Computed values

Mg4AuCu3 (#123) was studied in PET-MAD-S 1.6 (machine-learned potential), where its formation enthalpy equals -0.21 eV per atom.
Mg2Pd3Zn (#123) was studied in MS-B86bl, where its formation enthalpy equals -0.68 eV per atom.